ZnCoLa (10-10) surface (P-62m), 18.2 Å thick | DFT-HSE06 (remark: doubtful: it includes the strain energy of another functional's geometry) | surface energy σ 1.04 J/m²